S on the Rh site at the coincidence interface between RhAl(110) and O-terminated α-quartz SiO2(0001), 1.25 nm² of interface per solute atom, surface cell ratio 10:6, relative rotation 0°, residual SiO2 strain 0.9% / -1.1% by r²SCAN (remark: not checked against measurements; an idealized interface, with no sites tried inside the SiO2; the partner has distorted; the fracture surfaces are metastable; the conductor would break within itself first; the bare oxygen-rich face may have a lower form) => free-surface segregation energy from a substitutional site in bulk RhAl (negative if bound) (solute on the RhAl fracture surface) -6.72 eV